First-principles data

Crystal; System; Method; Remark; Result
cleavage of the Si–N bond of the silicon nitride cluster model Si(NH2)3-N(SiH3)2 by HCl in aqueous solution; direct reaction with 1 M pre-associated etchant without forming an adduct, 3 extra explicit solvent waters; ωB97M-V/SMD//B3LYP-D4; "this method missed its lab check; the change with temperature is unreliable; probably overstates the barrier, as another protonated group would leave first; ωB97M-V's Si-N barriers are far below those from measured etch rates"; "Gibbs energy of activation at 80 °C taken as the largest increase from the reactants or any preceding minimum on or off the reaction path 163.2 kJ/mol; log10 of the Eyring rate constant per bond (s⁻¹) at 80 °C and 1 M preassociated etchant -11.3"
Ge-O bond breaking by H2O, with assistance from NH3, in the water-solvated Ge(OH)3-OGe(OH)3 cluster model of GeO2; associative pathway, 3 additional explicit waters, etchant concentration 1 mol/L; ωB97M-V/SMD//B3LYP-D4; "this method missed its lab check; the change with temperature is unreliable"; "overall free-energy barrier ΔG‡ (80 °C, largest climb from the reactants or any earlier minimum) 46.2 kJ/mol; log₁₀(k_TST/s⁻¹) per bond (80 °C, [etchant] = 1 M) 6.0"
reaction Al(OH)2(H2O)-NHAl(OH)2(H2O) + CH3COOH (aq, Al-N cleavage, AlN cluster model); 3 added explicit waters, c(etchant) = 1 mol/L, via initial addition of the new group to the metal; ωB97M-V/SMD//B3LYP-D4; "this method missed its lab check; the change with temperature is unreliable; the metal has fewer neighbors than in many solids, so may react far more easily than its film; the metal may hold too few waters; ωB97M-V's barriers on metals are below measured ones; forms with a further bridge, which can be much lower, were left out"; "overall free-energy barrier ΔG‡ (80 °C, largest climb from the reactants or any earlier minimum) 51.9 kJ/mol; log₁₀(k_TST/s⁻¹) per bond (80 °C, [etchant] = 1 M) 5.2"
hydrolysis of the Sc–N bond in the ScN cluster model Sc(OH)2(H2O)-NHSc(OH)2(H2O) by H2O in aqueous solution; hydrolysis pathway, in pure water, 3 extra water molecules treated explicitly; ωB97M-V/SMD//B3LYP-D4; "this method missed its lab check; the change with temperature is unreliable; the metal has fewer neighbors than in many solids, so may react far more easily than its film; the metal may hold too few waters; ωB97M-V's barriers on metals are below measured ones; forms with a further bridge, which can be much lower, were left out"; "overall free-energy barrier ΔG‡ (80 °C, largest climb from the reactants or any earlier minimum) 59.1 kJ/mol; log10 k (Eyring, per bond, k in s⁻¹, 80 °C, pure water) 4.1; overall free-energy barrier ΔG‡ (160 °C, largest climb from the reactants or any earlier minimum) 62.6 kJ/mol; log10 k (Eyring, per bond, k in s⁻¹, 160 °C, pure water) 5.4"
aqueous cleavage of the Ge-Si bond of GeH2-Si on an edge of a ten-atom cage cut from silicon and capped with H, as on a (100) face, with Si elsewhere (a cluster model of SiGe) by HF; reactants plus 3 explicit H2O, etchant conc. 1 M, direct non-adduct route; ωB97M-V/SMD//B3LYP-D4; "this method missed its lab check; the change with temperature is unreliable; ωB97M-V's barriers for Ge and SiGe are far above those from measured etch rates"; "overall free-energy barrier ΔG‡ (80 °C, largest climb from the reactants or any earlier minimum) 185.9 kJ/mol; log₁₀(k_TST/s⁻¹) per bond (80 °C, [etchant] = 1 M) -14.6"
H2PO4⁻ attack on a Si(OSiH3)2(OH)-OSiH3 cluster representing SiO2 with Si–O bond rupture in aqueous medium; associative pathway, 3 additional explicit waters, etchant concentration 1 mol/L; ωB97M-V/SMD//B3LYP-D4; "this method missed its lab check; the change with temperature is unreliable"; "overall free-energy barrier ΔG‡ (80 °C, largest climb from the reactants or any earlier minimum) 70.5 kJ/mol; log₁₀(k_TST/s⁻¹) per bond (80 °C, [etchant] = 1 M) 2.4; overall free-energy barrier ΔG‡ (160 °C, largest climb from the reactants or any earlier minimum) 88.4 kJ/mol; log₁₀(k_TST/s⁻¹) per bond (160 °C, [etchant] = 1 M) 2.3"
the aqueous cleavage of the Ge-O bond of Ge(OH)3-OSiH3 (a cluster model of SiGe's oxide) by HCl; 3 further explicit waters, etchant at 1 mol/L, its parts already together, associative path; ωB97M-V/SMD//B3LYP-D4; "this method missed its lab check; the change with temperature is unreliable"; "overall free-energy barrier ΔG‡ (80 °C, largest climb from the reactants or any earlier minimum) 40.3 kJ/mol; log10 of the Eyring rate constant per bond (s⁻¹) at 80 °C and 1 M preassociated etchant 6.9"
H3PO4-assisted hydrolysis of the Si–N bond in the silicon nitride cluster model Si(NH2)F2-NH2 in aqueous solution; associative pathway, 3 additional explicit waters, etchant concentration 1 mol/L; ωB97M-V/SMD//B3LYP-D4; "this method missed its lab check; the change with temperature is unreliable; ωB97M-V's Si-N barriers are far below those from measured etch rates"; "overall free-energy barrier ΔG‡ (80 °C, largest climb from the reactants or any earlier minimum) 61.0 kJ/mol; log₁₀(k_TST/s⁻¹) per bond (80 °C, [etchant] = 1 M) 3.8; overall free-energy barrier ΔG‡ (160 °C, largest climb from the reactants or any earlier minimum) 60.2 kJ/mol; log₁₀(k_TST/s⁻¹) per bond (160 °C, [etchant] = 1 M) 5.7"
the aqueous cleavage of the Si-O bond of Si(OH)3-OSi(OH)F2 (a cluster model of SiO2) by acid hydrolysis with H3O⁺; 3 further explicit waters, etchant at 1 mol/L, associative path; ωB97M-V/SMD//B3LYP-D4; "this method missed its lab check; the change with temperature is unreliable; probably too high, as the hydronium must stay beside the bond"; "overall free-energy barrier ΔG‡ (80 °C, largest climb from the reactants or any earlier minimum) 96.8 kJ/mol; log₁₀(k_TST/s⁻¹) per bond (80 °C, [etchant] = 1 M) -1.4; overall free-energy barrier ΔG‡ (160 °C, largest climb from the reactants or any earlier minimum) 112.5 kJ/mol; log₁₀(k_TST/s⁻¹) per bond (160 °C, [etchant] = 1 M) -0.6"
water-induced Ge–Ge bond scission in the GeH(GeH3)F-GeH3 cluster model of germanium in aqueous solution; extra explicit H2O: 3, medium: pure water, mechanism: associative; ωB97M-V/SMD//B3LYP-D4; "this method missed its lab check; the change with temperature is unreliable; ωB97M-V's barriers for Ge and SiGe are far above those from measured etch rates"; "overall free-energy barrier ΔG‡ (80 °C, largest climb from the reactants or any earlier minimum) 151.4 kJ/mol; log10 k (Eyring, per bond, k in s⁻¹, 80 °C, pure water) -9.5; overall free-energy barrier ΔG‡ (160 °C, largest climb from the reactants or any earlier minimum) 164.5 kJ/mol; log10 k (Eyring, per bond, k in s⁻¹, 160 °C, pure water) -6.9"
aqueous cleavage of the Ga-O bond of Ga(OH)2(H2O)-OZn(OH)(H2O)2 (a cluster model of an oxide of In, Ga, Zn or Sn, such as IGZO or ITO) by OH⁻; with 3 extra water molecules treated explicitly, 1 mol L⁻¹ etchant, via hydrolysis; ωB97M-V/SMD//B3LYP-D4; "this method missed its lab check; the change with temperature is unreliable; the metal has fewer neighbors than in many solids, so may react far more easily than its film; the metal may hold too few waters; ωB97M-V's barriers on metals are below measured ones; forms with a further bridge, which can be much lower, were left out"; "overall free-energy barrier ΔG‡ (80 °C, largest climb from the reactants or any earlier minimum) 37.8 kJ/mol; log₁₀(k_TST/s⁻¹) per bond (80 °C, [etchant] = 1 M) 7.3"
aqueous oxidation of the Si-As bond of SiH2(OH)-AsH2 (a cluster model of arsenic-doped silicon) by peracetic acid; 3 more waters included explicitly, 1 mol dm⁻³ etchant, oxidation proceeds stepwise; ωB97M-V/SMD//B3LYP-D4; "this method missed its lab check; the change with temperature is unreliable; B3LYP-D4 and ωB97M-V disagree, so the saddle may be misplaced"; "overall free-energy barrier ΔG‡ (80 °C, largest climb from the reactants or any earlier minimum) 102.7 kJ/mol; log₁₀(k_TST/s⁻¹) per bond (80 °C, [etchant] = 1 M) -2.3"
H2SO4-assisted hydrolysis of the Si–N bond in the silicon nitride cluster model Si(NH2)3-NHSiH3 in aqueous solution; microsolvated by 3 additional H2O, c(preassociated etchant) = 1 mol/L, associative path; ωB97M-V/SMD//B3LYP-D4; "this method missed its lab check; the change with temperature is unreliable; probably overstates the barrier, as another protonated group would leave first; another path, with a much lower barrier, may be taken instead; ωB97M-V's Si-N barriers are far below those from measured etch rates"; "overall free-energy barrier ΔG‡ (80 °C, largest climb from the reactants or any earlier minimum) 36.8 kJ/mol; log10 of the Eyring rate constant per bond (s⁻¹) at 80 °C and 1 M preassociated etchant 7.4; overall free-energy barrier ΔG‡ (160 °C, largest climb from the reactants or any earlier minimum) 37.6 kJ/mol; log10 of the Eyring rate constant per bond (s⁻¹) at 160 °C and 1 M preassociated etchant 8.4"
the aqueous cleavage of the Si-O bond of SiF3-OSO2OH (a cluster model of SiO2 in sulfuric acid) by H3PO4; 3 further explicit waters, etchant at 1 mol/L, associative path; ωB97M-V/SMD//B3LYP-D4; "this method missed its lab check; the change with temperature is unreliable"; "overall free-energy barrier ΔG‡ (80 °C, largest climb from the reactants or any earlier minimum) 36.5 kJ/mol; log₁₀(k_TST/s⁻¹) per bond (80 °C, [etchant] = 1 M) 7.5; overall free-energy barrier ΔG‡ (160 °C, largest climb from the reactants or any earlier minimum) 35.5 kJ/mol; log₁₀(k_TST/s⁻¹) per bond (160 °C, [etchant] = 1 M) 8.7"
the aqueous cleavage of the Si-F bond of SiH(SiH3)2-F (a cluster model of silicon after a halogen's etch) by water (helped by HF); 3 further explicit waters, etchant at 1 mol/L, direct path with no adduct; ωB97M-V/SMD//B3LYP-D4; "this method missed its lab check; the change with temperature is unreliable"; "overall free-energy barrier ΔG‡ (80 °C, largest climb from the reactants or any earlier minimum) 78.6 kJ/mol; log₁₀(k_TST/s⁻¹) per bond (80 °C, [etchant] = 1 M) 1.2"
cleavage of the Si–N bond of the silicon nitride cluster model Si(NH2)3-NHSiH3 by H2SO4 in aqueous solution; microsolvated by 3 additional H2O, c(preassociated etchant) = 1 mol/L, associative path; ωB97M-V/SMD//B3LYP-D4; "this method missed its lab check; the change with temperature is unreliable; probably overstates the barrier, as another protonated group would leave first; ωB97M-V's Si-N barriers are far below those from measured etch rates"; "overall free-energy barrier ΔG‡ (80 °C, largest climb from the reactants or any earlier minimum) 56.3 kJ/mol; log10 of the Eyring rate constant per bond (s⁻¹) at 80 °C and 1 M preassociated etchant 4.5; overall free-energy barrier ΔG‡ (160 °C, largest climb from the reactants or any earlier minimum) 58.4 kJ/mol; log10 of the Eyring rate constant per bond (s⁻¹) at 160 °C and 1 M preassociated etchant 5.9"